{"formula": "PbMgSSe", "sg": "P3m1, trigonal", "xc": "HSE06@PBE", "calculated bandgap [eV]": 1.59}